1. the reaction Nb(CH2)* → Nb* + CH2* on Si-terminated NbSi2(10-12): rev-vdW-DF2 (remark: this method puts whole depositions too far uphill; the surface itself rearranges) reaction energy (each species adsorbed separately) -0.01 eV
2. H-transfer step from adsorbed CH3NH to the Mo(321) surface, CH3NH* → CH3N* + H*: r2SCAN+rVV10//rev-vdW-DF2 (remark: not checked against measurements) reaction energy (each species adsorbed separately) -0.57 eV